CaTiTeO<sub>6</sub> [P312, no. 149] by r2SCAN => V/N 12.8 Å3/atom